1. ZrMoN2 [P31m], (10-10) surface, 10.6 Å film: hybrid DFT (HSE06) (remark: doubtful: it includes the strain energy of another functional's geometry) surface energy σ 3.20 J m-2
2. MnAu₈Cu₂ [C2/m, no. 12], (001) facet, 12.1 Å film: hybrid DFT (HSE06) net spin moment 0.42 μB/atom